DFT-r2SCAN predicts that famatinite-type Cu₃SbSe₄ has a mean density of states in a window of roughly ±0.2 eV centred on EF of 0.258 states/eV per atom. DFT-PBE gives hcp Sc a mean density of states in a window of roughly ±0.2 eV centred on EF of 1.920 states/eV per atom and an average Fermi velocity of 2.427 10⁵ m/s. DFT-PBE gives WTiC in P3m1 a mean density of states in a window of roughly ±0.2 eV centred on EF of 0.320 states/eV per atom and an average Fermi velocity of 2.229 10⁵ m/s. DFT-PBEsol predicts that Zn₂Cu₅ in R3̄m has a mean density of states in a window of roughly ±0.2 eV centred on EF of 0.283 states/eV per atom. DFT-PBE gives the (112̄0) surface of IrPt in R3̄m (6.9 Å film) a mean density of states in a window of roughly ±0.2 eV centred on EF of 1.629 states/eV per atom. DFT-r2SCAN predicts that BiPtHf in I4mm has a mean density of states in a window of roughly ±0.2 eV centred on EF of 0.427 states/eV per atom and an average Fermi velocity of 6.823 10⁵ m/s. DFT (LDA) gives the (100) surface of Ni₂CoSi₆ in Immm (5.7 Å film) a mean density of states in a window of roughly ±0.2 eV centred on EF of 0.575 states/eV per atom. PBE+D3(BJ) gives PtZrSe₃Te in Cm a mean density of states in a window of roughly ±0.2 eV centred on EF of 0.261 states/eV per atom.